Calculated properties

Compound, Symmetry, System, Method, Remark, Result
gas-phase dissociative ionization e⁻ + CoCp(thf) → Co(thf)⁺ + Cp + 2 e⁻, -, thf: tetrahydrofuran, r2SCAN-D4//ωB97X-D3(BJ), not checked against measurements, 0 K thermochemical limit for the reaction 9.40 eV
gas-phase oxidative addition of SiHCl3 to NiCl2 to form NiH(SiCl3)Cl2, -, -, PBE0-D3(BJ) on a saddle from the learned potential OrbMol-v2, not checked against measurements; DFT didn't confirm this saddle; a far lower saddle may exist, "transition-state electronic energy relative to the separated reactants (quintet path, step 1 of 2) 447.4 kJ/mol; transition-state electronic energy relative to the separated reactants (quintet path, step 2 of 2) 391.3 kJ/mol"
S-doped wurtzite ZnO (2.08% anion substitution), -, "zero stress, Zn48O47S supercell, lowest-energy unconstrained polarization switching path found for 48 formula units", DFT (PBEsol), not checked against measurements, ΔEsw (switching barrier) 56.0 meV per formula unit
InP(110) (clean surface), -, "I atom (bonded to In of the surface) of reacted SiH2I2 (split into H2ISi (on In and P) and I (on In)), areal coverage of 0.68 per square nanometer", HSE06 ΔSCF on r2SCAN+rVV10 geometries, not checked against measurements; other products may be lower, I 3d5/2 binding energy minus that of I bonded to Si in gaseous SiH2I2 -2.89 eV
reaction Ni(CH2CHCH2)* → Ni* + CH2CHCH2* on Si-terminated NiSi2(111) precovered with 15.6 Ni per nm², -, in-plane cell area 1.15 nm², rev-vdW-DF2, this method puts whole depositions too far uphill, ΔE of reaction with adsorbates at infinite separation 0.58 eV
"In-Ga-Zn oxide (amorphous, 2:1:3 metal atomic ratio)", -, "O atom (bonded to 2 In and 2 Zn; 3.60 Å from the defect) at an O vacancy (charge +2; the missing O was bonded to 3 In and 1 Zn; nearest metals Zn at 2.1 Å, In at 2.2 Å, In at 2.4 Å, In at 2.6 Å and In at 3.5 Å)", r2SCAN meta-GGA, "such values missed their lab check; a learned potential made the glass; includes a lasting rearrangement of the glass; the sign means little, as η is near 1", nuclear quadrupole coupling constant C_Q of ¹⁷O -2.67 MHz; asymmetry parameter of the nuclear quadrupole interaction 0.94
palladium at the Σ5 (210)[001] symmetric tilt grain boundary in fcc rhodium, -, "on the most open Rh site of the GB, 1 solute/0.81 nm²", r2SCAN meta-GGA, this method missed its lab check, segregation energy relative to a substitutional site in bulk Rh (negative = favorable segregation) -0.42 eV
aqueous cleavage of the Si-N bond of Si(NH2)(OH)2-NH2 (a cluster model of silicon nitride) by the HO2⁻ anion with its O-O bond intact, -, "plus 3 explicit H2O, etchant conc. 1 M, proceeding associatively", PBE0-D3(BJ)/SMD//B3LYP-D4, this method missed its lab check, "G_rel of the product complex (25 °C, reference: infinitely separated reactants) -34.7 kJ/mol"
the gas-phase dissociation Co(CO)(NO)(thf)⁺ → Co(CO)(thf)⁺ + NO, -, thf: tetrahydrofuran, ωB97M-V//ωB97X-D3(BJ), not checked against measurements; the double hybrid and the other functionals disagree; spin-contaminated, dissociation energy at 0 K 0.84 eV
alpha-quartz silicon dioxide, #154, "H interstitial defect adjacent to Ge replacing Si, total magnetization (μB): 1 for q = 0, 0 for q = -1", r2SCAN meta-GGA, it has rearranged away from the named sites; one charge is never the lowest (negative U); this method missed its lab check, (0/1−) thermodynamic transition level above the valence band edge 3.67 eV; (0/1−) thermodynamic transition level below the conduction band edge 2.93 eV
dimerized Si(100)-(2×1) with one terminal Si-H bond per dimer atom, -, "etch step F2(g) → F (on the site's neighbour Si) + F (on the site's own Si), with the surface's Si-Si parted (the first reaction of F2 near the Si-Si dimer bond of (*Si)2(*SiH)SiH; doped with As; As in place of a subsurface Si, two bonds from the site), simulation cell of 1.18 nm²", rev-vdW-DF2//r2SCAN+rVV10, "not checked against measurements; a state is metallic, and so sensitive to the k-mesh; for very heavy doping, and the dopant's effect is uncertain by about 0.1 eV", product energy relative to the separated reactants -6.49 eV
cubic boron arsenide, -, "Ni replacing B, defects of charge +1, ignoring scattering from mobile carriers", r2SCAN + T-matrix and Boltzmann transport, "this method missed its lab check on dopants that give free carriers; rough, as its electronic state depends on the k-points", "κph (T = 300 K, n_def = 1 × 10¹⁷ cm⁻³) 1400 W m-1 K-1; lattice thermal conductivity at 300 K for a defect concentration of 1 × 10¹⁸ cm⁻³ 1080 W m-1 K-1; phonon contribution to the thermal conductivity at 300 K with 1 × 10¹⁹ defects per cm³ 399 W m-1 K-1; kph (300 K, defect conc. 1e20 cm⁻³) 87.6 W m-1 K-1"
hexagonal lanthanum(III) oxide, -, "Zn replacing La, charge +2, spin 3/2, about C3v symmetry, nucleus: La with 7 O at 2.34 to 2.76 Å, 2.75 Å from the atom with the most spin, mean of 3 alike", DD-PBE0 on HSE06 geometries, "a lower, rearranged state exists; the ground state is unsure; the isotropic part lacks core polarization", ¹³⁹La isotropic hyperfine coupling constant -7.59 MHz; lanthanum-139 axial hyperfine parameter b (with A∥ = a + 2b) 0.63 MHz
hexagonal molybdenum disilicide (MoSi2), #180, "C40 structure, (0001)[01-10] shear, all other stress components relaxed", DFT (PBEsol), "treated as a metal, though r2SCAN gives it a small gap", true shear stress τ at γ = 1.4% 2.09 GPa; true shear stress τ at γ = 3.5% 5.20 GPa; true shear stress τ at γ = 7% 10.3 GPa; true shear stress τ at γ = 10.5% 15.1 GPa; true shear stress τ at γ = 14% 19.4 GPa; true shear stress τ at γ = 17.5% 23.1 GPa
cubic ordered In0.25Al0.75P, #215, "Au replacing Al, ordered phase of the alloy", r2SCAN with HSE06 band edges, -, zero-phonon line for electron capture in charge state 0 1.37 eV; structural relaxation energy after a defect of charge 0 captures an electron 0.17 eV; average phonon energy ⟨ħω⟩ for electron trapping at a defect of charge 0 34 meV; lower bound on the electron–phonon coupling strength (Huang–Rhys S) for electron capture at defect charge 0 5.1; classical electron capture barrier for charge state 0 2.08 eV; emission linewidth at 300 K for electron capture by the 0 charge state 0.24 eV
monoclinic HfO2, P21/c, "Sc on Hf's site next to Y on Hf's site, in its lowest form at each charge", HSE06 hybrid DFT, the pair may not be bound; its two charges lie on unlike sites or axes; not checked against measurements, "Fermi level above EV at which the stable charge state changes between 0 and -2, for a hydrostatic volume change of -1.5% 1.187 eV; Fermi level above EV at which the stable charge state changes between 0 and -2, for a hydrostatic volume change of +1.5% 1.176 eV; (0/-2) charge transition level above the VBM at -2% biaxial strain in the (001) plane 1.291 eV; (0/-2) charge transition level above the VBM at +2% biaxial strain in the (001) plane 1.136 eV; ε(0/-2) − E_VBM under [100] uniaxial stress at -1% strain 1.204 eV; ε(0/-2) − E_VBM under [100] uniaxial stress at +1% strain 1.153 eV"